HSE06 predicts that the F–Ba complex (F_O–Ba_Hf) in monoclinic HfO2 (most stable geometry for each charge state) (remark: not checked against measurements) has a hydrostatic strain-induced shift in formation energy for charge state q = -1 at ΔV/V = -1.5%, with EF at the valence band maximum of 346 meV, a hydrostatic strain-induced shift in formation energy for charge state q = -1 at ΔV/V = +1.5%, with EF at the valence band maximum of -377 meV, a change in defect formation energy at +2% biaxial strain in the (001) plane for charge state -1, with the Fermi level at the VBM of -728 meV, a ΔEf (q = -1, EF = E_VBM) at -1% strain under uniaxial stress along [100] of 150 meV and a ΔEf (q = -1, EF = E_VBM) at +1% strain under uniaxial stress along [100] of -167 meV.